Simulation summary

Compound, Symmetry, Case, Functional, Remark, Result
gas-phase reaction [AlH3]2 → 2 AlH3, -, -, a collision-limit estimate on CCSD(T)//PBE0-D3(BJ), not checked against measurements, "log10 k∞ (s⁻¹), upper bound, 200 °C 1.0; log10 k∞ (s⁻¹), upper bound, 300 °C 3.7; log10 k∞ (s⁻¹), upper bound, 400 °C 5.6"
TiO2 (rutile), -, "(111) film clamped to the lattice of SnO2, space group Cc, the ideal rutile cell's axes a ≤ b", GGA-PBEsol, "the same calculation in r2SCAN+rVV10 missed its lab check; the cell is polar, so this may be a frozen ferroelectric's response; r2SCAN+rVV10 missed a lab check of how strain shifts anatase's soft mode; undoped rutile TiO2 comes out much too soft", "polar soft-mode frequency ωSM along a 96 cm^-1; soft-mode wavenumber along b 96 cm^-1; soft-mode frequency along the c axis 98 cm^-1; soft-mode fraction of the ionic dielectric tensor component ε_ion,aa 0.34; proportion of the ionic dielectric response along b arising from the soft phonon 0.34; Δε_soft/ε_ion along c 0.42"
TiCl4 adsorbed on bare rutile GeO2(110), -, "coverage 0.93 per nm², intact", r2SCAN+rVV10, "partly dissociated, with a bond stretched by over 18%; at best metastable, as a reacted form is lower in r2SCAN+rVV10", surface distortion energy 2.46 eV; E_def(adsorbate) 4.12 eV; interaction energy of the deformed adsorbate and surface -8.04 eV; nonlocal dispersion component of E_ads -0.65 eV; change in zero-point energy upon adsorption 0.04 eV; highest harmonic vibrational frequency of the adsorbate 455 cm^-1
Ir, Fm-3m, -, RPBE, -, volume per atom 15 Å^3/atom
gas-phase ion-pair formation e⁻ + SnH2(NHMe2) → SnH(NHMe2)⁺ + H⁻ + e⁻, -, -, r2SCAN-D4//ωB97X-D3(BJ), not checked against measurements, thermochemical reaction threshold ΔE(0 K) 8.06 eV
coincidence interface of Ir(111) with Si-terminated 3C-SiC(111), -, "4:3 coincidence cell, rotation angle 30°, SiC strained by 1.9% and 1.9%", r2SCAN+rVV10, not checked against measurements; an idealized interface, "work of cleavage in Ir, interfacial layer retained at the interface 5.08 J/m^2"
(0001) surface of β-Si3N4 covered with NH2 (6.0 nm⁻²) and NH (6.0 nm⁻²), -, "reaction N-SiH2I* + N → N-SiHI* + NH (hydrogen abstraction by a radical; following N-H* + SiH2I2 → N-SiH2I* + HI; the grafted Si is bonded to one NH of the surface), 1.50 nm² supercell", HSE06-D3(BJ)//r2SCAN+rVV10, -, calculated HOMO–LUMO gap of the thin slab before reaction (including surface states) 4.44 eV; pre-reaction HOMO level of the slab relative to E_vac -5.41 eV; lowest unoccupied eigenvalue of the slab prior to the step (E_vac = 0) -0.97 eV; calculated band gap Eg of the thin slab with surface states at the transition-state geometry 2.52 eV; calculated electronic gap of the thin slab model with its surface states following the reaction and release of any volatile product 2.53 eV; post-reaction HOMO level of the slab relative to E_vac (any gaseous by-product removed) -5.42 eV
amorphous In-Ga-Zn oxide (In:Ga:Zn = 5:1:3), -, "O atom (bonded to 3 In; 3.70 Å from the defect) at an O vacancy holding one H (charge -1; as H on metal; the missing O was bonded to 2 In, 1 Ga and 1 Zn; nearest metals Ga at 2.0 Å, In at 2.2 Å, In at 2.2 Å, Zn at 2.3 Å and In at 3.4 Å)", r²SCAN, "such values missed their lab check; a learned potential made the glass; it may ionize in a larger cell; metals trap two of the electrons, and in HSE06 such forms are almost never as stable as charge +1", oxygen-17 quadrupolar coupling C_Q -3.78 MHz; quadrupolar asymmetry 0.79
Rh, Fm-3m, in hydrostatic tension, RPBE, -, hydrostatic stress σh (tension positive) at 0.8% average linear strain 5.35 GPa; hydrostatic stress σh (tension positive) at 2% average linear strain 12.1 GPa; hydrostatic stress σh (tension positive) at 4% average linear strain 20.6 GPa; hydrostatic stress σh (tension positive) at 6% average linear strain 26.2 GPa; hydrostatic stress σh (tension positive) at 8% average linear strain 29.7 GPa
the gas-phase dissociative electron attachment e⁻ + Cu(OH)(Me-amd) → Cu(OH)⁻ + Me-amd, -, "Me-amd: N,N'-dimethylacetamidinato", ωB97M-V//ωB97X-D3(BJ), not checked against measurements, thermochemical reaction threshold ΔE(0 K) 1.76 eV
Al(C2H5)Br adsorbed on Al/Sc-terminated Al3Sc(111), -, -, rev-vdW-DF2, -, r(C–C) within the adsorbate 1.54 angstrom
baddeleyite-type HfO2, -, "Cu_Hf center, charge 0, spin 1/2, about C1 symmetry, nucleus: O with 2 Hf at 2.06 to 2.09 Å and 1 O at 2.35 Å, with the most spin", r2SCAN on HSE06 geometries, "a lower, rearranged state exists; in a test radical the isotropic part was over 25% off the all-electron value", isotropic hyperfine interaction with the oxygen-17 nucleus -88.2 MHz; anisotropic part b of the ¹⁷O hyperfine interaction (A∥ = a_iso + 2b) -111 MHz
isolated neutral Ta–Pt atom pair, -, "lowest electronic state found, relative to the separated-atom limit", scalar-relativistic r2SCAN, "not checked against measurements; lacks spin-orbit coupling, which matters here", interaction energy at a separation of 1.1 Å 174.8 eV; interaction energy at a separation of 1.2 Å 106.1 eV; interaction energy at a separation of 1.3 Å 63.73 eV; interaction energy at a separation of 1.4 Å 37.36 eV; interaction energy at a separation of 1.5 Å 20.62 eV; interaction energy at a separation of 1.6 Å 10.10 eV
monoclinic (P21/c) ZrO2 with Mn on 6.25% of the cation sites and compensating vacancies on 3.12% of the O sites, -, "stress-free, one quasi-random Zr30Mn2O62 cell", GGA-PBEsol, not checked against measurements, shortest lattice parameter of the pseudocubic cell 5.137 angstrom; middle pseudocubic lattice parameter 5.198 angstrom; pseudocubic long-axis length 5.298 angstrom
"aluminum-doped Hf0.5Zr0.5O2 in the polar Pca2_1 phase, Al on 6.25% of cation sites with compensating V_O on 1.56% of O sites", -, "(001) film, εxx = εyy = -3%, single SQS cell (Hf15Zr15Al2O63)", r2SCAN+rVV10, -, average Bader charge of Al 2.60 e; average Bader charge of Hf 2.72 e; average Bader charge of Zr 2.68 e; average Bader charge of O -1.37 e
amorphous InGaZnO_x (In/Ga/Zn molar ratio 2/1/1), -, "O atom (neighbours Zn at 1.96 Å (which has 5 O), Zn at 1.96 Å (4 O), In at 2.18 Å (6 O), In at 2.33 Å (5 O); 2.32 Å from the defect) at interstitial H (charge 0; as H on metal; nearest metals Zn at 1.7 Å, In at 2.1 Å, Zn at 2.6 Å, In at 2.8 Å and In at 3.0 Å)", r²SCAN, a learned potential made the glass; the structure isn't a minimum in HSE06; this form is never the stable one in HSE06, Fermi contact coupling A_iso of ¹⁷O -29.1 MHz; smallest-magnitude principal value of the ¹⁷O hyperfine tensor -4.0 MHz; intermediate-magnitude principal component of the oxygen-17 hyperfine interaction -4.1 MHz; largest-magnitude ¹⁷O A-tensor principal component -79.2 MHz
SiO* → O* + Si* on Ru(10-15), -, -, optB88-vdW//rev-vdW-DF2, the same calculation in rev-vdW-DF2 missed its lab check; the saddle has no imaginary mode on a rigid slab, reaction barrier measured from the adsorbed reactant 1.10 eV; transition-state energy relative to the gas-phase reactant -2.91 eV
gas-phase dissociation SiH(NHtBu) → SiH + NHtBu, -, -, r2SCAN-D4//ωB97X-D3(BJ), not checked against measurements, bond dissociation energy D_0 4.14 eV
clean TiN(100) slab, -, "C atom (bonded to 3 H and C; one of 3 alike) of intact adsorbed AlEt3, surface coverage 0.86 nm⁻²", r2SCAN on r2SCAN+rVV10 geometries, the hole is probably overscreened in this small cell, "C Bader charge (core-hole state, incl. hole charge) -1.12 e; adsorbate's uptake of Bader electrons in response to core ionisation (overstates the charge transfer) 0.45"
AlClI2* → AlI2* + Cl* on Al/Rh-terminated RhAl(110), -, -, rev-vdW-DF2, this method puts whole depositions too far uphill; a pose with a barely broken bond is lower, ΔE of reaction with adsorbates at infinite separation 0.05 eV
Zr3O, R-3c, r2SCAN structure, LAK, -, vF (Fermi-surface average) 3.42 ×10⁵ m/s
LuGe2, Cmcm, "(010) top surface, current along [001], single crystal with fully diffuse surfaces", r2SCAN + a Boltzmann size-effect model, not checked against measurements; its bulk resistivity comes from a calculation that missed its lab check, resistivity of a 5 nm wide square wire at 295 K 33.3 uOhm cm; resistivity of a 10 nm wide square wire at 295 K 24.4 uOhm cm; resistivity of a 20 nm wide square wire at 295 K 20.1 uOhm cm
S_Sc substitutional defect at the coincidence interface between Al3Sc(111) and O-terminated SiO2(0001) (α-quartz), -, "solute on an Sc site, 0.7 Å from the interface, 0.87 nm²/solute, 3:4 matched surface cells, rotated 30°, SiO2 strained by 1.7%/1.7%", r²SCAN, "not checked against measurements; an idealized interface, with no sites tried inside the SiO2; the partner has distorted; a lower structure may exist; the solute relaxes over 1 Å off that site", ΔE_seg from a substitutional site in bulk Al3Sc (negative = attractive) -1.65 eV
SnZnCa, P63/mmc, crystal structure from r2SCAN, PBEsol + Boltzmann transport with a constant relaxation time, the same calculation in r2SCAN missed its lab check on Hall coefficients for a constant mean free path; the mean Hall coefficient's sign depends on the scattering that is assumed; so anisotropic that a polycrystal's value can lie far from the mean, "ordinary low-field Hall coefficient RH for B ∥ a at 295 K (negative for electrons) 21.9 ×10⁻¹⁰ m³/C; low-field ordinary Hall coefficient RH at 295 K for B ∥ c 50.7 ×10⁻¹⁰ m³/C; ordinary Hall coefficient R0 in the weak-field limit at 295 K, averaged over directions (negative for electron-like carriers) 31.5 ×10⁻¹⁰ m³/C"